DFT results

Within r²SCAN+rVV10, a sheet of NaAlP2Se6 [C2] (3 layers) is found to have an ionization potential (IP) of 6.32 eV.
MoGeO4(110) [I41md, tetragonal] (4.5 Å slab) was studied in r2SCAN, where its electron affinity χ equals 4.64 eV.